Calculated properties

Within r²SCAN, Li<sub>4</sub>In<sub>2</sub>Al<sub>2</sub>Se<sub>3</sub>S<sub>5</sub> in #1 (remark: doubtful) is found to have a harmonic average of the effective mass of holes over crystal directions of 0.744 m₀.
Hf2SnS3Se3 in P3m1 was studied in r2SCAN+rVV10, where its harmonic average of the effective mass of holes over crystal directions equals 0.286 m₀.
Within rVV10, C<sub>10</sub>H<sub>5</sub>Cl<sub>2</sub>NO<sub>2</sub> in #2 (under 2 GPa pressure) (remark: doubtful: two programs disagree under rVV10) is found to have a harmonic average of the effective mass of holes over crystal directions of 4.242 m₀.
Within rev-vdW-DF2, SeO<sub>2</sub> in #19 is found to have a harmonic average of the effective mass of holes over crystal directions of 4.107 m₀.
LuWN<sub>3</sub> in #161 was studied in GGA-PBEsol (remark: doubtful), where its harmonic average of the effective mass of holes over crystal directions equals 0.776 m₀.
Zn<sub>2</sub>CrAl<sub>3</sub>O<sub>8</sub> in #166 was studied in r²SCAN (remark: doubtful), where its harmonic average of the effective mass of holes over crystal directions equals 4.771 m₀.
CaIn<sub>2</sub>GeCl<sub>6</sub> in #146 was studied in HSE (remark: doubtful), where its harmonic average of the effective mass of holes over crystal directions equals 2.583 m₀.
Within DFT-LDA, CS<sub>14</sub> in #166 is found to have a harmonic average of the effective mass of holes over crystal directions of 3.103 m₀.
Within r²SCAN, NaBaCdBi in #216 is found to have a harmonic average of the effective mass of holes over crystal directions of 0.699 m₀.
CdSbO<sub>2</sub>F in #11 was studied in rev-vdW-DF2, where its harmonic average of the effective mass of holes over crystal directions equals 0.927 m₀.
Within GGA-PBEsol, WInO<sub>4</sub> in #164 (ε<sub>biax</sub> = -3% in the (10-10) plane, all other strains zero) (remark: doubtful) is found to have a harmonic average of the effective mass of holes over crystal directions of 3.241 m₀.
Within mBJ, Ga2Al3AsSb4 in Cm is found to have a harmonic average of the effective mass of holes over crystal directions of 0.200 m₀.
Within rev-vdW-DF2, LaCdPS in #166 is found to have a harmonic average of the effective mass of holes over crystal directions of 0.653 m₀.
Within HSE, chalcopyrite AgAlS<sub>2</sub> ([110]–[001] shear strain: +4.5%) (remark: doubtful) is found to have a harmonic average of the effective mass of holes over crystal directions of 0.914 m₀.
BeHg<sub>3</sub>S<sub>2</sub>Se<sub>2</sub> in #160 was studied in HLE16, where its harmonic average of the effective mass of holes over crystal directions equals 0.340 m₀.
Within r2SCAN+rVV10, Ge<sub>2</sub>ZnO<sub>2</sub>Cl<sub>2</sub> in #12 is found to have a harmonic average of the effective mass of holes over crystal directions of 1.688 m₀.